First-principles data

Formula; Symmetry; Functional; Remark; Heat of formation [eV per atom]
V4AgAuS8; Cm; vdW-DF3-opt1; doubtful: it includes the strain energy of another functional's geometry; -0.92
Pb3PdO4; I4/mmm; WC; -; -0.82